Computed values

Formula & Space group & System & Method & Electron affinity [eV] \\
\hline
monoclinic Ba3P14 (010) surface & No. 14 & terminated by half a plane of Ba, with P beneath, from the bulk band edges & hybrid DFT (HSE06) & 1.91 \\
orthorhombic B3CoLaO7 (021) surface & No. 67 & O-terminated, with 2 Co beneath, from the bulk band edges & hybrid DFT (HSE06) & 2.14 \\
monoclinic LaO4Sr (110) surface & No. 8 & O-terminated, with O and Sr beneath, from the bulk band edges & DFT (r2SCAN) & 4.65 \\
orthorhombic CaO3Pb (100) surface & No. 62 & terminated by 2 O, with CaO beneath, from the bulk band edges & DFT (r2SCAN) & 5.57 \\
monoclinic Ca2CoO6W (010) surface & No. 14 & O-terminated, with O beneath, from the bulk band edges & hybrid DFT (HSE06) & 3.22 \\
monoclinic Ag2Te3Zr (40-1) surface & No. 12 & Te-terminated, with half a plane of Ag and Te beneath, from the bulk band edges & r²SCAN+rVV10 & 4.41 \\
monoclinic Be2Te3Zn (33-1) surface & No. 9 & Be2Te3Zn-terminated, with Be2Te3Zn beneath, from the bulk band edges & hybrid DFT (HSE06) & 2.87 \\
monoclinic Ag2CdS3SeSn (11-2) surface & No. 8 & Se-terminated, with Sn beneath, from the bulk band edges & r²SCAN+rVV10 & 5.13 \\
rhombohedral C18La11Mn3 (0001) surface & No. 148 & La-terminated, with La9Mn3C18 beneath, from the bulk band edges & DFT (r2SCAN) & 2.28 \\
tetragonal CaMn2O8Sr3 (001) surface & No. 99 & O-terminated, with Sr, MnO2 and Sr beneath, from the bulk band edges & r²SCAN+U & 2.57 \\
cubic Cd3MgO4 (100) surface & No. 215 & terminated by half a plane of Cd, with 2 O beneath, from the bulk band edges & hybrid DFT (HSE06) & 4.07 \\
monoclinic CuF4Zn (010) surface & No. 15 & terminated by 4 F, with Zn beneath, from the bulk band edges & hybrid DFT (HSE06) & 4.70 \\
tetragonal OSZn2 (001) surface & No. 122 & terminated by half a plane of Zn, with OS beneath, from the bulk band edges & hybrid DFT (HSE06) & 3.60 \\
orthorhombic BaCuO2 (111) surface & No. 63 & terminated by half a plane of Cu, with O beneath, from the bulk band edges & hybrid DFT (HSE06) & 2.68 \\
Cu3VTeS3 & R3m & (0001) surface, ending in 3 Cu over 3 S, from the bulk band edges & hybrid DFT (HSE06) & 4.58 \\
monoclinic AgO6PtTe (001) surface & No. 15 & terminated by 3 O, with PtTe beneath, from the bulk band edges & hybrid DFT (HSE06) & 7.79 \\